Computed values

1. K2LaBiSe4 (space group P2/m): GGA-PBEsol Hill shear modulus 20.11 GPa, Hill-averaged Young's modulus 50.66 GPa, ω_max(Γ) of the simulation cell 167.6 cm^-1, Poisson's ratio (Hill) 0.259, longitudinal acoustic velocity (polycrystalline average) 3.507 km s⁻¹, transverse wave speed cT in a polycrystalline solid 1.999 km s⁻¹
2. BeCuGaSe3 (space group Cm), (010) surface, 3.8 Å film: HSE E_surf 0.3 J/m²
3. Cu2Ag2TeO6, (010) film, thickness t ≈ 9 Å (ordered-cell indices): r²SCAN (remark: not the ground state) maximum atom-resolved spin moment 0.630 Bohr magnetons
4. Mg2CdZn2S5 (space group I-4m2), (100) surface, 3.9 Å film: N12 ionization potential 6.0 eV